First-principles data

formula; space group; functional; remark; energy of mixing from ZrAgAl and ZrAgGa in the P-6m2 structure [meV/atom]
ordered ZrAgAl0.5Ga0.5; P-6m2, No. 187; rev-vdW-DF2; doubtful: it includes the strain energy of another functional's geometry; -0.013
ordered ZrAgAl0.75Ga0.25; Imm2, No. 44; HSE06; doubtful: the cell and its end members may not have kept one structure; -0.062
Zr4Ag4AlGa3; Imm2; r²SCAN+SOC; doubtful: it includes the strain energy of another functional's geometry; -0.444